First-principles data

Crystal & Method & Remark & Standard deviation over sites beside voids of the energy as two hydroxyls less that as the whole molecule [eV] \\
\hline
single water molecule incorporated molecularly or as two hydroxyl groups in amorphous InGaZnO$_{4}$ with a low density of 5.24 g cm⁻³ & HISS & a learned potential made the glass; not checked against measurements, and a related check on crystals missed & 0.21 \\